First-principles data

[r2SCAN on r2SCAN+rVV10 geometries] a free-standing (011) film of 8 cation layers cut from polar orthorhombic (Pca21) Hf0.5Zr0.5O2, polar axis c, Hf and Zr in alternate planes, with 1 × (O added as a peroxide) on each face per 37 Å² cell, faces named by its polarization as cut (remark: not checked against measurements): energy of the crystal that it was cut from relative to the bulk monoclinic (P21/c) phase = 54.6 meV per cation
[r2SCAN+rVV10] a free-standing (011) film of 10 cation layers cut from polar orthorhombic (Pca21) ZrO2, polar axis c, bare (remark: not checked against measurements): energy of the crystal that it was cut from relative to the bulk monoclinic (P21/c) phase = 34.8 meV per cation
[r2SCAN on r2SCAN+rVV10 geometries] a free-standing (111) film of 5 cation layers cut from polar orthorhombic (Pca21) HfO2, polar axis c, with 4 × (O added as a peroxide) on each face per 45 Å² cell (remark: not checked against measurements): energy of the crystal that it was cut from relative to the bulk monoclinic (P21/c) phase = 61.7 meV per cation